Simulation summary

Compound & Space group & Functional & Remark & Result \\
\hline
trigonal C4 Si2 Ta1 W1 & P3m1, #156 & HSE06 & - & formation enthalpy 0.11 eV/atom \\
cubic Bi1 I1 Li2 O6 & Fm$\bar{3}$m, #225 & MACE-MPA-0 (machine-learned potential) & without LO-TO splitting & highest optical phonon frequency at Γ 711 1/cm \\
orthorhombic Al2 Co3 Ge1 & Cmmm, #65 & r2SCAN & - & density ρ 7.307 g/cm³; nearest-neighbor distance averaged over all atoms 2.441 Å; unit cell dimension a 4.011 Å; length of lattice vector b 12.03 Å; c lattice constant 2.858 Å; ⟨d⟩ from the Al site to its 14 NNs 2.628 Å \\
monoclinic Au2 Cs1 K2 Rb1 Sb2 & Pm, #6 & PBEsol & - & bulk modulus K 17 GPa \\
tetragonal Ag2 Hg1 Si1 Te4 & I$\bar{4}$2m, #121 & mBJ & - & effective mass of electrons 0.10 mₑ \\
rhombohedral Al3 In4 P4 Sb3 & R3m, #160 & PBEsol & - & bulk modulus K 59 GPa \\
SrMg & Pmma & AM05 & - & volume 35.7 Å3/atom \\
monoclinic Au1 Cs2 H6 In1 & Cm, #8 & HSE06 & - & speed of sound (shear waves, polycrystal) 0.916 km/s; Debye temperature from elastic wave velocities 106.6 K \\
ZrTiNbN3 & P3m1 & HSE12s & - & volume 10.5 Å3/atom \\
InAl3 & C2/m & r2SCAN & - & ⟨d⟩ from the In site to its 12 NNs 2.993 Å \\
cubic As1 Ir1 Li1 Sc1 & F$\bar{4}$3m, #216 & LDA & - & DOS within ~0.2 eV of E$_F$ 0.094 states/eV per atom \\
monoclinic Al1 In2 Ir2 & C2/m, #12 & r2SCAN & - & calculated band gap 0.00 eV \\